DFT results

According to DFT-r2SCAN, magnesium titanium niobium nitride (Mg$_2$TiNbN$_4$) (space group P2/m) has a volume of 10.1 Å^3/atom.

At the DFT-r2SCAN level, intermetallic FeCo$_8$ (space group I4/mmm) shows a resistivity–mean free path product along the worst axis of 7.60 ×10⁻¹⁶ Ω m² and a transport spin polarization P$_t$ of 58 %.

At the DFT-r2SCAN level, intermetallic Ag$_8$Sn$_3$ (space group C2/m) shows a shortest Ag–Sn distance of 2.91 angstrom and a shortest Ag–Ag distance of 2.95 angstrom.

At the DFT-r2SCAN level, V4ZnAl (space group P4/mmm) shows an enthalpy of formation of -0.09 eV/atom.

At the r2SCAN+rVV10 level, La$_2$TeS (space group R$\bar{3}$m) shows a DOS at E$_F$ of 0.30 per eV per atom.

At the DFT-r2SCAN level, indium tantalum oxide (InTaO$_4$) (space group Pbcn) shows an electron effective mass m$_e$* along the b direction of 0.87 m₀, a conduction-band effective mass along c of 1.3 m₀ and an effective mass of electrons along the crystallographic a axis of 1.5 m₀.

According to DFT-HSE06, La$_4$MnOS$_6$ (space group P6$_3$mc) has a calculated E$_{gap}$ of 3.15 eV.

According to r2SCAN+U, MnSO$_3$ (space group R$\bar{3}$) has an effective mass of electrons in the (001) plane of 20 m₀ and a conduction-band effective mass along c of 6.8 m₀.

At the r2SCAN+rVV10 level, NaAgBiCl5 (space group C2/c) shows an occupied Cl 3p band center relative to the valence band maximum of -2.27 eV.

According to DFT-r2SCAN, WNi4Ru (space group F-43m) has a W 5d contribution to N(E$_F$) in states per eV per W atom of 0.50, a Ni 3d contribution to N(E$_F$) in states per eV per Ni atom of 0.38 and a Ru 4d contribution to N(E$_F$) in states per eV per Ru atom of 0.56.

At the r2SCAN+U level, barium manganese chromium oxide (Ba$_2$MnCrO$_6$) (space group C2/m) shows a mean Bader effective charge Q$_B$ of Ba of 1.65 e, a mean Bader effective charge Q$_B$ of Mn of 1.89 e, a mean Bader effective charge Q$_B$ of Cr of 1.99 e and a mean Bader effective charge Q$_B$ of O of -1.20 e.

At the r2SCAN+rVV10 level, cesium indium chloride (Cs$_5$InCl$_6$) (space group C2/m) shows an occupied Cl 3p band center relative to the valence band maximum of -1.70 eV.